First-principles data

r2SCAN gives Ba<sub>3</sub>SbBO<sub>3</sub> (space group #194) a lattice contribution to the thermal conductivity along a at 300 K (Boltzmann transport, r2SCAN functional) of 1.91 W/(m·K), a lattice thermal conductivity along the b axis at 300 K (BTE, r2SCAN) of 1.91 W/(m·K), a r2SCAN BTE lattice thermal conductivity along c at 300 K of 1.67 W/(m·K), a phonon mean free path at 50% cumulative lattice thermal conductivity at 300 K (BTE, r2SCAN) of 24.7 nm, an average lattice thermal conductivity κ<sub>L</sub> at 300 K without isotope scattering (Boltzmann transport equation, r2SCAN) of 1.86 W/(m·K) and a four-phonon scattering fraction for heat-carrying modes at 300 K from the Boltzmann transport equation with r2SCAN of 9.6 %. r2SCAN gives In<sub>12</sub>Au<sub>7</sub>Ba<sub>2</sub> (space group #174) a formation energy per atom of -0.44 eV atom⁻¹. r2SCAN+rVV10 with independent particles and HSE06's gap, at long wavelengths gives AlZn<sub>2</sub>CuS<sub>4</sub> (space group #82) a static birefringence Δn (IPA) of 0.010 and a long-wavelength refractive index (IPA) of 2.33. r2SCAN+rVV10 gives CuGa3As2Te2 (space group P-4m2) a formation energy per atom of -0.36 eV atom⁻¹. r2SCAN gives InCuSiS<sub>4</sub> (space group #82) a K<sub>0</sub> of 47 GPa. anisotropic Eliashberg theory in r2SCAN predicts that 211 MAX phase AlZr<sub>2</sub>C has an anisotropic Migdal–Eliashberg critical temperature T<sub>c</sub> (r²SCAN, SOC-corrected where applicable) of 0.3 K. DD-r2SCANH with spin-orbit coupling gives ordered Mg<sub>0.5</sub>Cd<sub>0.5</sub>O (space group #166) a computed energy gap of 3.97 eV. r2SCAN predicts that monazite-type bismuth orthophosphate has a largest eigenvalue of κ<sub>lat</sub> (r2SCAN, phonon BTE, T = 300 K) of 1.75 W/(m·K). r2SCAN+U predicts that NbVO4 (space group P21/c) has a mean atomic volume of 10.8 Å³ per atom. Boltzmann equation in r2SCAN+rVV10 gives K<sub>2</sub>As<sub>2</sub>P (space group #69) a fractional contribution of intermode tunnelling to κ<sub>ph</sub> at T = 300 K from the phonon Boltzmann equation in r2SCAN of 15.00 %, a κ<sub>L</sub>,max/κ<sub>L</sub>,min at 300 K (r2SCAN, BTE) of 1.19, a minimum principal component of κ<sub>ph</sub>(300 K) from the BTE at the r²SCAN level of 0.80 W/(m·K), a ⟨Γ/ω⟩ (phonon BTE, r2SCAN, 300 K) of 7.80 % and a direction-averaged lattice thermal conductivity κ<sub>L</sub> at 300 K from dispersion-corrected r2SCAN of 0.86 W/(m·K). r2SCAN predicts that CoZrSc<sub>2</sub> (space group #62) has a D<sub>calc</sub> of 4.94 g/cm^3, a signed distance to the hull of all other phases (positive above) of 49 meV per atom, an energy of cohesion of 4.74 eV atom⁻¹ and a density of states at the Fermi level of 1.02 per eV per atom. r2SCAN gives Ti<sub>8</sub>Si (space group #139) a ⟨ε<sub>2</sub>^inter⟩ (λ = 800–2500 nm) of 51.5, a ⟨σ<sub>abs</sub>⟩/V over the 700–1350 nm band for a small sphere in H₂O of 5.0 μm² per μm³ and a ⟨σ<sub>abs</sub>⟩/V over the 400–700 nm band for a small sphere in H₂O of 13.7 μm² per μm³.